Rh1 Sb1 Th1(110) surface in F-43m, film 7.0 angstroms in thickness by HSE -> IP 3.54 eV
B1 Mg2(11-20) surface in P-3m1, film 7.8 angstroms in thickness by MGGAC -> calculated energy band gap 0.00 eV
Al2 Ca1 Si2 in P63/mmc, neutral silicon vacancy defect (Vac_Si), 30-atom simulation cell, with respect to the elemental phases by r²SCAN+rVV10 -> formation enthalpy 1.86 eV
Al1 Ga2 Y6 in P-62m by HSE -> density of states N(E) averaged over approximately E_F ± 0.4 eV 0.942 states/eV per atom